hexagonal CsRbAgCuTe$_{2}$ [P$\bar{6}$m2, No. 187], superlattice with 2/2 periodicity by HSE06 → density 5.098 g/cm³, mean distance to the nearest neighbour 3.092 Å, lattice constant a 4.699 Å, lattice constant c 21.97 Å, mean distance from Cs to its 12 nearest neighbours 3.935 Å, mean distance from Rb to its 12 nearest neighbours 3.788 Å
hexagonal U$_{2}$CuAuSn$_{2}$ [P$\bar{6}$m2, No. 187], superlattice with 1/1 periodicity by PBEsol → calculated band gap 0.00 eV
trigonal ordered Ba$_{0.5}$Sr$_{0.5}$ZrAs$_{2}$ [P$\bar{3}$m1, No. 164], superlattice with 2/2 periodicity by PBEsol (remark: doubtful: differences from other cells or methods may come from unequal k-meshes, smearings or other settings) → density of states within about 0.4 eV of the Fermi level 0.215 states/eV per atom
trigonal Sr$_{2}$MnZnO$_{2}$SeS [P3m1, No. 156], superlattice with 1/1 periodicity by PBEsol → energy of formation -1.78 eV/atom
tetragonal ordered TiTaGe$_{0.5}$Si$_{0.5}$ [P4mm, No. 99] by r2SCAN → lattice constant a 3.616 Å, lattice constant c 7.277 Å, density 9.745 g/cm³, mean distance to the nearest neighbour 2.613 Å, mean distance from Ta to its 5 nearest neighbours 2.669 Å
Li2PbPH [Cmcm] by PBEsol → density of states within about 0.4 eV of the Fermi level 0.167 states/eV per atom
tetragonal NbPd$_{4}$ [I4/m, No. 87] by PET-OMAD-S (machine-learned potential) → shear modulus (Hill average) 73.84 GPa, Young's modulus (Hill average) 197.6 GPa, elastic constant C11 283.3 GPa, elastic constant C12 146.1 GPa, elastic constant C13 174.8 GPa, elastic constant C33 274.4 GPa
monoclinic SrCaVO$_{3}$ [P2/m, No. 10], superlattice with 1/1 periodicity by r²SCAN+D3(BJ) (remark: not the ground state; doubtful: it includes the strain energy of another functional's geometry) → energy of formation -2.76 eV/atom
orthorhombic Mo$_{2}$RhNi [Pmmn, No. 59] by PBEsol → volume 13.5 Å³/atom
Ga2VPO8 [P-4], 2 + 2 superlattice by MS0 → onset of strong absorption (10 per μm) 4.326 eV, reflectance at 589 nm 6.785 %, refractive index at 589 nm 1.704, extinction coefficient at 589 nm 0.000, refractive index at 193 nm 1.638, extinction coefficient at 193 nm 0.643
rhombohedral Sr$_{2}$SbBr [R$\bar{3}$m, No. 166] by PET-OMat-S (machine-learned potential) → bulk modulus 21 GPa
rhombohedral PtAuAg$_{2}$ [R$\bar{3}$m, No. 166], superlattice with 1/1 periodicity by vdW-DF3-opt1 → density of states within about 0.4 eV of the Fermi level 0.336 states/eV per atom